low-density a-InGaZnO₄ model with ρ = 4.75 g·cm⁻³, H atom (neighbours Ga at 1.56 Å (which has 3 O); nearest O at 2.71 and 2.83 Å) at interstitial H (charge -1; as H on metal; nearest metals Ga at 1.6 Å, Ga at 3.3 Å, Zn at 3.5 Å, Zn at 3.5 Å and Ga at 3.6 Å)
functional: HSE06 on r2SCAN geometries
remark: such values missed their lab check, which had only other elements; a learned potential made the glass; usually not the lowest form at this charge; includes a lasting rearrangement of the glass
²H quadrupole coupling C_Q (eQV_zz/h): 0.076 MHz
η (EFG): 0.03